Within r2SCAN meta-GGA, Cr4RhIr3 (space group Pmma, No. 51) is found to have a formation energy of -0.21 eV/atom. Within r2SCAN meta-GGA, Sc4Ru2CuIn (space group R-3m, No. 166) is found to have a permittivity at 633 nm (ε1) of 4.7 and a permittivity at 633 nm (ε2) of 13. Within r2SCAN meta-GGA, Nb5VMn4 (space group P4/mmm, No. 123) is found to have a log moment slope with log volume of 7.73 and a hydrostatic bulk modulus of 212 GPa. Within r2SCAN+U, KAg2NpBr8 (space group P-1, No. 2) is found to have a formation energy of -1.16 eV/atom.